Computed values

monoclinic In2Al (C2/c), (001) slab, 13.3 Å film / r²SCAN+D3(BJ)-ATM+SOC / surface energy 0.64 J/m²
tetragonal CoNi4 (I4/m), (001) slab, 3.5 Å film / GGA-PBEsol / surface energy 2.68 J/m²
rock-salt zinc oxide, (110) slab, 9.1 Å film / LAK (remark: doubtful: it includes the strain energy of another functional's geometry) / surface energy 1.65 J/m²
LaPdCuSn2 (P21/m), (010) surface, 8.9 Å film / HSE (remark: doubtful: it includes the strain energy of another functional's geometry) / surface energy 1.07 J/m²